Calculated properties

compound	symmetry	system	functional	remark	density of states within about 0.4 eV of the Fermi level [states/eV per atom]	spin polarisation near the Fermi level [%]	net spin moment of the cell [μB]
Hf3V2Se9Te	P3m1	neutral Te-on-V antisite (next to 3 Se and 3 Te), 45-atom cell	rVV10	doubtful	0.401	61.53	5.489